First-principles data

- Al3 V1(110) surface (space group I4/mmm, no. 139), outer planes as cut: AlV/Al2/AlV/Al2 at depths of 0.0/1.3/2.7/4.0 Å, axes: 3.8 × 3.8 × 8.3 Å: rev-vdW-DF2 (remark: not checked against measurements) vacuum work function 4.6 eV
- Rh(111) with a top layer of composition Rh0.75Ni0.25: DFT-PBEsol (remark: the added element's arrangement is assumed) vacuum work function 5.2 eV
- Ta(110) with a top layer of composition Ta0.75Sn0.25: RPBE (remark: the added element's arrangement is assumed) vacuum work function 4.2 eV
- bare Mo(110): r2SCAN+rVV10 vacuum work function 4.8 eV
- Si2 Ta1(101̄2) surface (space group P6₄22, no. 181), outer planes as cut: TaSi/Ta/TaSi/Si at depths of 0.0/0.5/0.9/1.3 Å: optB88-vdW//rev-vdW-DF2 (remark: not checked against measurements) vacuum work function 4.2 eV [measured: Si2 Ta1 (P6222): work function 4.71 eV (298 K)]
- Hf1 Si1(110) surface (space group Pnma, no. 62), outer planes as cut: Si/Si/Hf/Hf at depths of 0.0/0.3/0.7/1.2 Å, axes: 6.9 × 3.8 × 5.2 Å: rev-vdW-DF2 (remark: not checked against measurements) vacuum work function 5.0 eV
- Al1 Ni1 (space group Pm3̄m, no. 221), (3 3 1̄) facet, unreconstructed, vicinal to (110), most stable step-edge termination (PBEsol, mid-range chemical potentials), lowest-coordinated atom 7-fold Al, excess of 0.5 Al atoms per period relative to bulk plus terraces: LDA on rescaled PBEsol geometries (remark: not checked against measurements) vacuum work function 4.8 eV
- N1 Ti1(501) surface (space group Fm3̄m, no. 225), miscut from (100), without reconstruction: LDA on rescaled PBEsol geometries (remark: not checked against measurements) vacuum work function 3.3 eV [measured: N1 Ti1 (Fm-3m): work function 3.74 eV]